| formula | theory | remark | 0 K dissociation energy [eV] |
|---|---|---|---|
| gas-phase dissociation SiMe2I⁺ → SiMe2⁺ + I | ωB97M-V//ωB97X-D3(BJ) | not checked against measurements | 3.38 |